Simulation summary

According to DFT-HSE06, the (100) surface of Ti3Ru4Al in I4/mmm (8.6 Å film) has a calculated band gap of 0.00 eV.

At the r2SCAN+SOC level, Ag substituting for Au in Ti4AuC2As in P-6m2 (1 in 4) shows a density of states within about 0.4 eV of the Fermi level of 0.605 states/eV per atom.

At the r2SCAN+D4 level, the Bi₂O₂Se (100) surface in C2/c (4.1 Å thick film) shows a surface energy of 0.32 J/m2.

According to DFT-PBEsol, a Lu substitutional on Y (next to 3 As, 2 Bi and 1 Se) in Y₄BiAs₂Se in P2/m (sublattice concentration 1/16) has a density of states within about 0.4 eV of the Fermi level of 0.271 states/eV per atom.

At the DFT-PBEsol level, YSb₁₅ in R3m shows a density of states within about 0.4 eV of the Fermi level of 0.219 states/eV per atom.

At the DFT-HSE06 level, a neutral Sb-site vacancy (10-fold site) in Hf₅Sb₃ in Fmmm (supercell size: 32 atoms) shows a density of states within about 0.4 eV of the Fermi level of 0.486 states/eV per atom.

According to r2SCAN+SOC, the RbAg₃Se₂ (100) surface in C2/m (15.0 Å thick film) has an electron affinity of 3.71 eV.

According to MACE-MPA-0 (machine-learned potential), a neutral H interstitial in Ca2NbN3 in Cmc21 (36-atom cell, from the pure elements) has a formation energy of -0.05 eV.

At the DFT-r2SCAN level, a neutral Co-site vacancy in ZrCo₃Si₂ in P6/mmm (36-atom simulation cell, with respect to the elemental phases) shows a formation energy of 1.96 eV.

At the DFT-HSE06 level, Ge in I4/mmm shows a density of states within about 0.4 eV of the Fermi level of 0.452 states/eV per atom.

According to DFT-HSE06, an O substitutional on S (site 2 of 2) in SrB₂S₄ in P2/m (sublattice concentration 1/16) has a calculated widest gap near the Fermi level of 3.496 eV and a calculated gap between filled and empty levels of 3.496 eV.

At the HISS level, a neutral Ag-site vacancy (site 1 of 3) in Ag₅Al in Cmmm (supercell size: 36 atoms) (remark: doubtful) shows a density of states within about 0.4 eV of the Fermi level of 0.255 states/eV per atom.

At the MACE-MPA-0 (machine-learned potential) level, Ir₃RhCo₄Al₈ in P4/mmm shows an elastic Debye temperature of 489.9 K.

According to DFT-r2SCAN, the ZrTiGeSi₃ (100) surface in C2 (4.3 Å thick film) has a density of states within about 0.2 eV of the Fermi level of 0.402 states/eV per atom.

At the MACE-MPA-0 (machine-learned potential) level, Ge2Te3S in C2 (remark: doubtful: it relaxed to a cell whose proportions differ from the given one's by over 8%) shows a transverse speed of sound in a polycrystal of 1.315 km/s and an elastic Debye temperature of 136.1 K.

At the DFT-r2SCAN level, a neutral Ge vacancy in Sr3Al2SnGe in Imm2 (35-atom cell) shows a mean outward shift of the defect site's first shell of neighbours of 0.001 Å and a largest shift of a host atom of 0.131 Å.

At the DFT-PBEsol level, the CdHg₃S₂Te₂ (112̄0) surface in R3m (10.9 Å thick film) shows an ionization energy of 5.22 eV.

At the DFT-r2SCAN level, ilmenite-type NaMnCl₃ shows a largest spin moment on one atom of 4.574 μB.

According to DFT-r2SCAN, Mg₄Pd₅Cu in P4/mmm has a density of states within about 0.4 eV of the Fermi level of 0.287 states/eV per atom.

According to LAK, a neutral O-site vacancy (site 2 of 5) in PbBAsO₅ in P3₁ (supercell size: 24 atoms) has a calculated widest gap near the Fermi level of 3.440 eV and a calculated gap between filled and empty levels of 3.440 eV.

At the PET-OMat-S (machine-learned potential) level, a neutral Al-site vacancy (13-fold site) in Ir₃PtAl₄ in P4/mmm (32-atom simulation cell, with respect to the elemental phases) shows a formation energy of 2.08 eV.

According to DFT-r2SCAN, the BeGeAs₂ (110) surface in I4̄2d (15.3 Å thick film) has a surface energy of 0.94 J/m2.

According to MS0, a neutral Co-site vacancy in Co₈NiB₂Si₄ in I4̄2m (30-atom simulation cell, with respect to the elemental phases) (remark: doubtful: it includes the strain energy of another functional's geometry) has a formation energy of 1.31 eV.

According to DFT (LDA), a sheet of CuAs2Se in P3m1 (1 layer) has a formation energy of 0.11 eV/atom.